InGaZnO₄ (amorphous), O atom (bonded to 2 In and 1 Ga; 3.69 Å from the defect) at an O vacancy holding one H (charge -1; as H on metal; the missing O was bonded to 2 In, 1 Ga and 1 Zn; nearest metals In at 1.6 Å, In at 2.0 Å, Zn at 2.2 Å, Ga at 3.3 Å and Ga at 3.4 Å) by DFT (r2SCAN) (remark: such values missed their lab check; a learned potential made the glass; metals trap two of the electrons, and in HSE06 such forms are almost never as stable as charge +1; the sign means little, as η is near 1) -> oxygen-17 quadrupolar coupling C_Q -3.80 MHz, η (EFG) 0.95
electron-impact ion-pair formation from gas-phase SnCl₂(CO) producing SnCl₂⁻ and CO⁺ by CCSD(T)//ωB97X-D3(BJ) (remark: not checked against measurements) -> 0 K thermochemical threshold energy 12.58 eV
product adduct in the gas-phase ligand-exchange reaction of WCl₆ with Al(CH₃)₃ to give W(CH₃)Cl₅ and Al(CH₃)₂Cl, calculated as a singlet by PBE0-D3(BJ)//ωB97X-D3(BJ) (remark: not checked against measurements) -> H(298 K) − ΣH(free reactants, 298 K) -106.6 kJ mol⁻¹
Ta(NH₂)Br₅ adsorbed on the N termination of epsilon-TaN(101̄1) by optB88-vdW//rev-vdW-DF2 (remark: the same calculation in rev-vdW-DF2 missed its lab check; some starts fell apart, so it may be short-lived) -> ΔE_form (ref. Ta(s), HBr(g), NH₃(g), H₂(g)) -8.48 eV
wurtzite GaN with 8.33% Lu on the cation sublattice, stress-free, Ga₄₄Lu₄N₄₈ SQS supercell, one configuration by hybrid DFT (HSE06) (remark: not checked against measurements) -> static relative permittivity εr normal to c at constant strain 9.54, c-axis static dielectric constant, strain-clamped 10.88
alpha-quartz SiO2 (space group P3221), interstitial Fe, net spin 3 μB at charge -1 and 2 μB at charge -2, in a metastable form at charge -2 by hybrid DFT (HSE06) (remark: one vibration describes it poorly; such barriers missed their lab check, and real ones can be far lower) -> classical barrier for electron capture at charge state -1 (configuration-coordinate diagram) 0.95 eV
thermal ALD cycle MoF₅ → purge → Si₂Cl₆ → purge → H₂ → purge for MoSi₂ on Si-terminated MoSi₂(112) of the tetragonal phase, doses: 10 Pa for 2 s then 100 Pa for 10 s then 100 Pa for 10 s, with 5 s purges by a mean-field microkinetic model on r2SCAN+rVV10//rev-vdW-DF2 (worse than guessing on published processes) (remark: this model missed its lab check; growth from the precursor alone may be false; saturation is unsure, as dense layers rebuild the surface; no growth of MoSi2; that may be false, as this functional puts deposition too far uphill; not yet steady) -> net Mo GPC at 100 °C 0.064 atoms/nm², net Si GPC at 100 °C 0.00 atoms/nm²
amorphous In2O3, O atom (bonded to 4 In; 3.37 Å from the defect) at interstitial H (charge +1; as a hydroxyl; nearest metals In at 2.9 Å, In at 2.9 Å, In at 2.9 Å, In at 3.1 Å and In at 3.1 Å) by HSE06 on r2SCAN geometries (remark: such values missed their lab check; a learned potential made the glass; the sign means little, as η is near 1) -> oxygen-17 quadrupolar coupling C_Q 2.46 MHz
isolated neutral Al–Hf diatomic system, lowest-lying state found, unrestricted orbitals by scalar-relativistic r2SCAN -> spin-squared expectation value ⟨S²⟩ at 0.6 Å 3.77, spin-squared expectation value ⟨S²⟩ at 0.7 Å 0.76, spin-squared expectation value ⟨S²⟩ at 0.8 Å 0.76, spin-squared expectation value ⟨S²⟩ at 0.9 Å 3.78, spin-squared expectation value ⟨S²⟩ at 1 Å 8.76, spin-squared expectation value ⟨S²⟩ at 1.1 Å 8.76
monoclinic O₂Zr (space group No. 14), Zr-site Si (Si_Zr), spin magnetic moments of 1 and 0 μB in charge states +1 and 0, respectively, metastable in charge state +1 by DFT (r2SCAN) (remark: from an extrapolated curve; such values missed their lab check) -> E(q = +1, Req of q = 0) − E(q = +1, Req of q = +1) 1.09 eV, dimensionless Huang–Rhys coupling constant S for the defect relaxing in charge state +1 from its charge 0 geometry 29
thermal ALD of Mo on Mo(110) from Mo((CH3)3CN)2Cl2, then O2, then CH3OH, doses: 10 Pa for 2 s then 100 Pa for 10 s then 100 Pa for 10 s, with 5 s purges by a mean-field microkinetic model on optB88-vdW//rev-vdW-DF2 (worse than guessing on published processes) (remark: this model missed its lab check; the model has no sink for the precursor's carbon, so any that stays limits growth; saturation is unsure, as dense layers rebuild the surface; no growth of Mo, with solid C favoured; that may be false, as this functional puts deposition too far uphill) -> net Mo GPC at 200 °C 0.00 atoms/nm²
amorphous Al2O3 on amorphous InGaZnO4, Al atom (bonded to 3 O at 1.76 to 1.78 Å and 1 N at 1.82 Å; bonded to the added N; 0.5 Å into the amorphous Al2O3 from the interface) at an O vacancy with added NH (charge 0; 1.2 Å into the amorphous InGaZnO4 from the interface) in a stack by r2SCAN ΔSCF on HSE06 geometries (remark: atoms' shifts narrowly missed their lab check; one small model of the interface; the frozen core made Al's shifts 12% off in test molecules) -> Al 2p XPS peak shift toward higher binding energy from the average position inside the amorphous Al₂O₃ before the defect is introduced -0.44 eV
CHCC(CH)CHC on the (101̄5) surface of ruthenium by r2SCAN+rVV10//rev-vdW-DF2 (remark: the same calculation in rev-vdW-DF2 missed its lab check) -> formation energy ΔEf with respect to gaseous CH₄ and H₂ 6.47 eV
gas-phase reaction GeCl3(hfac) → GeCl3 + hfac, hfac: hexafluoroacetylacetonato by a collision-limit estimate on CCSD(T)//PBE0-D3(BJ) (remark: not checked against measurements) -> log10 of the upper limit to the high-pressure-limit rate constant (s⁻¹) at 200 °C -12.5, log10 of the upper limit to the high-pressure-limit rate constant (s⁻¹) at 300 °C -6.7, log10 of the upper limit to the high-pressure-limit rate constant (s⁻¹) at 400 °C -2.6
clean C54-TiSi₂(001), surface Ti atom (bonded to 8 Si, and to S of the adsorbate; level with the adsorbate-free surface's top heavy atom) beside intact adsorbed thiophene, θ = 0.64 nm⁻² by PBEsol ΔSCF on r2SCAN+rVV10 geometries (remark: its lab check passed, but had no case like this; the thin slab distorts; the surface is metastable, as it has a lower form; its calibration, in a metal, may not carry over) -> Ti 2p3/2 core-level binding energy (CLBE, Fermi-level reference, aligned to one measured peak) 453.83 eV
gaseous Ta(NtBu)Br, name: bromo(tert-butylimido)tantalum by ωB97M-V//ωB97X-D3(BJ) -> Ta 5d character of the excess-electron orbital in the relaxed anion 97 %, RMS radius of the excess-electron orbital in the relaxed anion 1.3 Å
gas-phase reaction Co(CO)2(NO)(PMe3) → Co(CO)(NO)(PMe3) + CO by a collision-limit estimate on r2SCAN-D4//PBE0-D3(BJ) (remark: not checked against measurements; the functionals disagree widely; the program warned about an electronic state) -> log10 of the upper limit to the high-pressure-limit rate constant (s⁻¹) at 200 °C -4.6, log10 of the upper limit to the high-pressure-limit rate constant (s⁻¹) at 300 °C -0.5, log10 of the upper limit to the high-pressure-limit rate constant (s⁻¹) at 400 °C 2.4
ZrO₂, tetragonal, S.G. P42/nmc, cation sites 3.12% Sr and 3.12% Mo, stress-free, Zr₃₀SrMoO₆₄ SQS supercell, one configuration by DFT (LDA) (remark: the same calculation in r2SCAN+rVV10 missed its lab check) -> mean static k value at fixed strain 37.2, smallest principal value of εr^S (static) 24.0, intermediate principal value of the clamped static dielectric tensor 39.9, highest principal static relative permittivity at constant strain 47.6
H-terminated Si(001)-(2×1) except at the reaction site, reaction SiH2CH3* + H* → SiH2* + CH4(g) (elimination from an adsorbed fragment; the group's CH3 leaves with the other site's H) at the two atoms of one dimer (Ge-SiH2CH3 and Ge-H), surface supercell of 2.36 nm² by ωB97M-V//r2SCAN+rVV10 (remark: not checked against measurements; the path's product lies well above the lowest) -> reverse activation energy from the adsorbed products 0.96 eV
amorphous phase of In-Ga-Zn-O with 5:1:6 cation stoichiometry, Zn atom (neighbours O at 1.93, 1.94 and 2.05 Å; H at 1.66 Å; nearest metal Zn at 2.92 Å; 1.66 Å from the defect) at interstitial H (charge -1; as H on metal; nearest metals Zn at 1.7 Å, In at 2.0 Å, In at 2.6 Å, Zn at 3.0 Å and Ga at 3.1 Å) by DFT (r2SCAN) (remark: not checked against measurements; a learned potential made the glass; usually not the lowest form at this charge; without the cell's charged background, about 0.2 eV higher per unit of positive charge; with the core hole its sign may differ) -> Zn 1s binding energy shift in the initial-state approximation, relative to the Zn mean in the pristine film 0.49 eV, Zn 1s BE shift (initial state only, same atom, defective minus pristine) 0.32 eV
gas-phase dissociative electron attachment e⁻ + SiMe3(iPr) → SiMe3 + iPr⁻ by B2GP-PLYP-D3(BJ)//ωB97X-D3(BJ) (remark: not checked against measurements) -> 0 K thermochemical threshold energy 3.89 eV
aqueous Si(OSiH₃)₂(OH)-OSiH₃ + NH₃ reaction (Si–O cleavage, SiO₂ cluster model), with 3 extra explicit water molecules and 1 M etchant, via an associative route by ωB97M-V/SMD//B3LYP-D4 (remark: this method missed its lab check) -> Gibbs free energy of the reactant complex relative to the separated reactants at 25 °C 11.8 kJ mol⁻¹, G_rel of the 1st TS (forming Si–N bond, 25 °C, zero at separated reactants) 58.3 kJ mol⁻¹, G(first intermediate, adduct) − G(separated reactants) at 25 °C 44.3 kJ mol⁻¹, ΔG_TS2 relative to the free reactants (Si-O bond forming, T = 25 °C) 82.0 kJ mol⁻¹, ΔG(IM2) relative to isolated reactants (adduct, T = 25 °C) 76.9 kJ mol⁻¹, free energy of the third transition state (2 hydrogen transfers) relative to the isolated reactants at 25 °C 113.2 kJ mol⁻¹
IrAl intermetallic (space group No. 221), freestanding 1.06-nm-thick (110)-oriented thin film, 5-atomic-layer slab, ordered Cl adsorption on the top side at a coverage of 7.9 × 10¹⁴ atoms/cm², conduction along [001] at 300 K by RPBE on rescaled r2SCAN geometries (remark: not checked against measurements; the adsorbed atoms are so close that they probably repel and overlap) -> ballistic Landauer conductance per width 9.14 G₀/nm, specific ballistic conductance Gb/A 0.661 ×10¹⁵ S/m², ballistic G/A as a fraction of the bulk value 1.92, relative conductivity σ/σ_bulk (constant-τ approximation, same τ for both) 1.74, fraction of the adsorbate-free film's ballistic conductance along the same lattice direction 0.851
the aqueous equilibrium [Ge(OH)6]²⁻ + H2O2 ⇌ [Ge(HO2)(OH)5]²⁻ + H2O, ligand, in any protonation state: peroxide by r2SCAN-D4/SMD//B3LYP-D4 with no outer waters (remark: not checked against measurements, and ωB97M-V/SMD's mean absolute error on binding constants is 8.1 log units) -> log K at 25 °C 4.9
reaction SiC* → C* + Si* on Ni-terminated δ-Ni2Si(100) (axes b < a < c) by harmonic transition-state theory on rev-vdW-DF2 (remark: this method missed its lab check on barriers; the surface itself rearranges) -> base-10 logarithm of the forward reaction rate constant in s⁻¹ at 200 °C 9.2, base-10 logarithm of the forward reaction rate constant in s⁻¹ at 300 °C 9.8, base-10 logarithm of the forward reaction rate constant in s⁻¹ at 400 °C 10.2, lg(k_rev/s⁻¹) at 300 °C, site-normalised, unit coverages 9.8
reaction 11/4 Mo3Si(s) + SiH3CH3(g) → 5/4 Mo5Si3(s) + Mo2C(s) + 3 H2(g) by rev-vdW-DF2 (remark: not checked against measurements) -> ΔE_rxn (electronic) -0.38 eV, Gibbs free energy of reaction at 200 °C and 1 bar partial pressure of each gas -1.69 eV, Gibbs free energy of reaction at 300 °C and 1 bar partial pressure of each gas -1.89 eV, Gibbs free energy of reaction at 400 °C and 1 bar partial pressure of each gas -2.10 eV
solid Al(C17H32N3)(Me)2 (C17H32N3 has SMILES CCN(CC)C(=NC1CCCCC1)[N-]C1CCCCC1), crystalline molecular solid, C2/c symmetry, primitive-cell Z = 2 by rev-vdW-DF2 (remark: this method missed its lab check on differences between like compounds) -> Δ_subE_ZPE -2.4 kJ mol⁻¹
non-crystalline In-Ga oxide of metal composition In:Ga = 3:1, O atom (bonded to 3 In; 3.64 Å from the defect) at an O vacancy (charge +2; the missing O was bonded to 3 In and 1 Ga; nearest metals In at 2.2 Å, Ga at 2.3 Å, In at 2.3 Å, In at 2.8 Å and Ga at 3.1 Å) by DFT (r2SCAN) (remark: not checked against measurements; a learned potential made the glass; without the cell's charged background, about 0.2 eV higher per unit of positive charge; with the core hole its sign may differ) -> O 1s binding energy shift in the initial-state approximation, relative to the O mean in the pristine film 0.03 eV, O 1s BE shift (initial state only, same atom, defective minus pristine) 0.07 eV
silicon dangling bond back-bonded to three silicon atoms near the interface of SiO₂ with Si(001), 0.8 angstroms inside the silicon from interface 2 by hybrid DFT (HSE06) (remark: one site in one model) -> net spin moment, q = -1 0.00 μB, shortest bond distance from the Si atom, to a neighboring Si, charge state -1 2.352 Å, IAO charge of the Si atom, charge state -1 -0.30 e
rutile TiO₂ supercell (8 formula units) with 4 Sc and 4 Ta substituting for Ti atoms, lowest arrangement found, stress-free, space group P-421m, the ideal rutile cell's axes a ≤ b, single domain at 0 K and fixed strain by DFT-PBEsol (remark: the same calculation in r2SCAN+rVV10 missed its lab check; undoped rutile TiO2 comes out much too soft) -> mean zero-frequency dielectric permittivity ε(0) 36.5, static κ along the a axis 38.4, static κ along the b axis 38.4, static εr along c 32.7
gas-phase dissociation HfCl2(NMe2) → HfCl2 + NMe2 by PBE0-D3(BJ)//ωB97X-D3(BJ) (remark: not checked against measurements) -> bond dissociation energy (BDE) at 0 K 4.10 eV
gas-phase dissociative electron attachment e⁻ + TaEtCl → TaCl + C2H5⁻ by r2SCAN-D4//ωB97X-D3(BJ) (remark: not checked against measurements; a ground state's spin is unsure) -> 0 K thermochemical threshold energy 3.78 eV